Simulation summary

ordered Al₀.₂₅Ga₀.₇₅As [Cm, No. 8]
functional: LDA
V/N: 22.3 Å3/atom

indium gallium aluminum oxide (In₂GaAlO₆) [P6̄m2, No. 187], neutral point defect Ga_{In}, 30-atom cell, chemical potentials of the pure elements
functional: PBE+D3(BJ)
remark: doubtful: it includes the strain energy of another functional's geometry
formation enthalpy: -0.35 eV